scalar-relativistic r2SCAN predicts that a single gas-phase pair of neutral Sc and Co atoms (lab energies for Co on stationary Sc, classical scattering off the repulsive wall of the lowest electronic state found) (remark: not checked against measurements) has a nuclear stopping cross section (at 231 eV) of 323 eV Å², a nuclear stopping cross section (at 693 eV) of 608 eV Å², a nuclear stopping cross section (at 2311 eV) of 1120 eV Å² and a nuclear stopping cross section (at 6933 eV) of 1690 eV Å².
rev-vdW-DF2 predicts that F atom transfer from adsorbed CF<sub>2</sub>CCHCCF to the Al-terminated θ-CuAl<sub>2</sub>(001) surface, leaving CCCHCCF<sub>2</sub>* (remark: not checked against measurements) has a reaction energy (each species adsorbed separately) of -1.98 eV.